* Zn₂MgO₃ (P3m1), P3m1-ordered, unlike-pair fraction 17%: GGA-PBE (remark: doubtful: it includes the strain energy of another functional's geometry) energy per atom referenced to the P63mc atomic arrangement 2.099 meV per atom
* ordered Hg₀.₅Mg₀.₅Se (P3m1), P3m1-ordered, unlike-pair fraction 38%: r²SCAN energy per atom referenced to the P63mc atomic arrangement -3.592 meV per atom
* TiSiC₂ (P3m1), P3m1-ordered, unlike-pair fraction 25%: PET-OMAD-S (machine-learned potential) energy per atom referenced to the P63mc atomic arrangement -31.99 meV per atom